r2SCAN gives VSbO4 (space group I41md) a Vzz(V) of -7.34 ×10²¹ V/m², a V quadrupolar asymmetry parameter ηQ of 0.82, a magnitude of the V quadrupole coupling constant of 9.23 MHz, a highest ν_NQR(V) of 1.84 MHz, a Vzz(Sb) of -5.09 ×10²¹ V/m² and a Sb quadrupolar asymmetry parameter ηQ of 0.69.